Computed values

crystal	space group	case	functional	result
BaFeCoP2	I-4m2	-	hybrid DFT (HSE06)	lowest zone-centre optic mode frequency (negative when imaginary) 100.8 cm⁻¹
C49-titanium disilicide	-	uniaxially strained by +4.5% along [001]	DFT (r2SCAN)	lowest zone-centre optic mode frequency (negative when imaginary) 188.6 cm⁻¹
Ga6P3SbAs2	Cm	-	hybrid DFT (HSE06)	mean separation ⟨d⟩ between arsenic and its 4 closest neighbors 2.462 Å; mean separation ⟨d⟩ between antimony and its 4 closest neighbors 2.572 Å
MgPt2In	I4/mmm	+3% biaxial strain parallel to (001)	DFT (r2SCAN)	density of electronic states g(E) within roughly 0.2 eV on either side of the Fermi level 0.433 states/eV per atom; ⟨vF⟩ 7.064 10⁵ m/s; E_strain 12.82 meV/atom; average in-plane normal stress (+ tensile, − compressive) 2.796 GPa